With rev-vdW-DF2, we obtain for face-centered cubic Pt (under +3.6% shear between [110] and [001]) a density of states within about 0.2 eV of the Fermi level of 1.802 states/eV per atom, a mean Fermi velocity of 4.163 10⁵ m/s, a Drude plasma energy (mean over directions) of 8.625 eV, a resistivity times mean free path, ρλ (mean over directions) of 3.675 10⁻¹⁶ Ω m², an energy relative to the unstrained cell of 4.294 meV/atom and a shear stress of 2.651 GPa. Measurements on unstrained Pt (fcc, Fm-3m) find a plasma energy of 5.15 eV (optical).